First-principles data

formula, space group, case, method, remark, result
SrBiBS4, C2/m, "(001) surface, 14.6 Å film", WC, -, CBM depth below vacuum 3.9 eV
tetragonal Ag2SrBa2, #127, "neutral silver vacancy (V_Ag), supercell of 30 atoms", optB88-vdW, -, density of electronic states g(E) within roughly 0.4 eV on either side of the Fermi level 0.819 states/eV per atom
monoclinic Sn4SiGe5, #8, "antimony at the tin position (Sb_Sn) (site 2 of 4), substituted fraction x = 1/12", r2SCAN, -, a-axis lattice constant 14.11 Å; b-axis length 4.277 Å; lattice parameter c 10.43 Å; average of the 4 shortest interatomic distances from the doping site 2.688 Å; per-atom volume change ΔV/V0 0.781 %
hexagonal Mo2WSe2Te4, #187, "phosphorus at the tellurium position (P_Te) (site 2 of 2), substituted fraction x = 1/16", rVV10, doubtful, total magnetization of the cell 0.106 μ_B; maximum spin magnetic moment on a single atom 0.014 μ_B
CoNi2Cu5, Pm, -, r2SCAN, -, density of electronic states g(E) within roughly 0.4 eV on either side of the Fermi level 0.645 states/eV per atom; spin polarisation of the electronic states near the Fermi level -49.01 %; maximum spin magnetic moment on a single atom 2.016 μ_B
Mo2CoNi, I4/mmm, -, LDA, doubtful: it includes the strain energy of another functional's geometry, ΔEf 0.0 eV per atom
orthorhombic In2B25P27, #44, closely spaced impurity pair, HSE06, -, calculated widest gap in the density of states around EF 0.985 eV; calculated ε(lowest unoccupied) − ε(highest occupied) 0.985 eV; energy change ΔE on forming the pair from isolated defects -0.360 eV
orthorhombic Ga7PAs2Sb4, #44, "sulfur at the arsenic position (S_As) (site 2 of 2), substituted fraction x = 1/4", r2SCAN, -, calculated widest gap in the density of states around EF 0.279 eV; calculated ε(lowest unoccupied) − ε(highest occupied) 0.000 eV
monoclinic ScNa2SbSe2S2, #10, -, r2SCAN, -, ΔEf -1.3 eV per atom
rhombohedral Ti2GeN, #166, -, r2SCAN, -, density of electronic states g(E) within roughly 0.4 eV on either side of the Fermi level 0.648 states/eV per atom
tetragonal Ni2DyP2, #139, -, MACE-MPA-0 (machine-learned potential), -, mean atomic volume 14 Å^3/atom
rhombohedral calcium titanium oxide, #148, "neutral calcium-on-titanium antisite (Ca_Ti), supercell of 40 atoms", LDA, -, total magnetization of the cell 2 μ_B; maximum spin magnetic moment on a single atom 0.508 μ_B